We ran PBE on the (0001) face of hcp zinc (9.9 Å film) and found that its mean distance to the closest neighbouring atom is 2.633 Å, its film thickness (nucleus to nucleus) is 7.496 Å and its shortest interatomic distance is 2.633 Å.
We ran PBE+D3 on a potassium dopant on a sodium site in NaLuS2 (sodium lutetium sulfide) (R-3m, #166) (1 in 7) (remark: doubtful: it includes the strain energy of another functional's geometry) and found that its energy of substitution is 0.30 eV.
When the (100) face of Mo2W5 (Fmmm, #69) (7.9 Å film) is calculated with EAM (force field), the surface energy γ is 2.84 J/m².
We ran SevenNet-l3i5 (machine-learned potential) on Y3TiO6 (R3) and found that its transverse acoustic velocity v_T in polycrystalline form is 2.975 km/s and its Debye temperature (elastic) is 415.4 K.